{"compound": "hcp Ru (101̄1)[12̄10] symmetric tilt grain boundary containing Ar", "system": "1 solute atom per 0.66 nm²", "method": "DFT (PBEsol)", "remark": "the same calculation in r2SCAN missed its lab check", "impurity segregation energy from substitutional solution in bulk ruthenium, energetically most favourable site (negative if bound) [eV]": -0.90}